HSE06 gives Al substituting for Cd in CdPdPt2O6 (Cmmm) (1 in 4) a calculated widest gap near the Fermi level of 1.735 eV and a calculated gap between filled and empty levels of 0.000 eV.
r²SCAN gives a neutral N vacancy defect (next to 4 Ga) in tetragonal GaInN2 (P-4m2) (32-atom supercell) a mean outward shift of the defect site's first shell of neighbours of 0.015 Å and a largest shift of a host atom of 0.026 Å.
LDA predicts that a neutral Sn vacancy (site 5 of 5) in Au6AgSn5 (Pm) (24-atom cell, from the pure elements) (remark: doubtful: it includes the strain energy of another functional's geometry) has a formation energy of 1.9 eV.
HSE06 gives the (11-20) trigonal MoW2SiC4 surface (P3m1) (4.7 Å thick film) (remark: doubtful: this k-mesh is coarse for a metal) an electron affinity of 4.4 eV.